Crystal & Space group & Case & Method & Remark & Result \\
\hline
tetragonal NaGaTe2 & P-4m2 & -0.5% biaxial strain in the (001) plane & PET-OMat-S (machine-learned potential) & - & strain-induced change in total energy 0.247 meV/atom; half-trace of the in-plane stress tensor (compression negative) -0.224 GPa \\
monoclinic BaMg$_{2}$Si$_{2}$O$_{7}$ & C2/c & -2% uniaxial strain along [100] & DFT (PBEsol) & - & strain-induced change in total energy 1.241 meV/atom; uniaxial stress (+ tensile, − compressive) -1.536 GPa \\
tetragonal MoFeIr$_{2}$ & P4/mmm & +2.4% uniaxial strain along [001], other dimensions held & MACE-MPA-0 (machine-learned potential) & - & strain-induced change in total energy 12.24 meV/atom; uniaxial stress (+ tensile, − compressive) 11.35 GPa \\
tetragonal Zr$_{5}$Ni$_{4}$Al & P4/m & -1.6% uniaxial strain along [110] & EAM (force field) & - & strain-induced change in total energy 0.618 meV/atom; uniaxial stress (+ tensile, − compressive) -0.723 GPa \\
monoclinic SnTeS$_{4}$ & P2/m & +1.5% shear strain between [100] and [010] & rev-vdW-DF2 & - & strain-induced change in total energy 0.173 meV/atom; shearing stress (τ) 0.163 GPa \\
tetragonal ZrNbSi$_{2}$Bi$_{2}$ & P4mm & +2.4% uniaxial strain along [001], other dimensions held & mBEEF & - & strain-induced change in total energy 5.719 meV/atom; uniaxial stress (+ tensile, − compressive) 3.885 GPa \\
orthorhombic copper germanium sulfide & Imm2 & +3% biaxial strain in the (100) plane & PET-OMAD-S (machine-learned potential) & - & strain-induced change in total energy 13.20 meV/atom; half-trace of the in-plane stress tensor (compression negative) 3.906 GPa \\
tetragonal UCoP$_{2}$ & P4/nmm & +2% uniaxial strain along [001] & hybrid DFT (HSE06) & doubtful & strain-induced change in total energy 3.371 meV/atom; uniaxial stress (+ tensile, − compressive) 3.417 GPa \\
cubic lutetium fluoride & Pm$\bar{3}$m & +2.4% uniaxial strain along [001] & DFT (PBEsol) & - & strain-induced change in total energy 6.512 meV/atom; uniaxial stress (+ tensile, − compressive) 4.822 GPa \\
tetragonal CoNiP & P4/nmm & +1.5% biaxial strain in the (100) plane & MACE-MPA-0 (machine-learned potential) & - & strain-induced change in total energy 3.837 meV/atom; half-trace of the in-plane stress tensor (compression negative) 3.645 GPa \\
Sc2OS2 & P4/nmm & +3.6% biaxial strain in the (001) plane, other dimensions held & TM & - & strain-induced change in total energy 30.39 meV/atom; half-trace of the in-plane stress tensor (compression negative) 7.590 GPa \\
cubic MnZnGa$_{4}$O$_{8}$ & F$\bar{4}$3m & -2% biaxial strain in the (111) plane & MACE-MPA-0 (machine-learned potential) & - & strain-induced change in total energy 8.777 meV/atom; half-trace of the in-plane stress tensor (compression negative) -6.496 GPa \\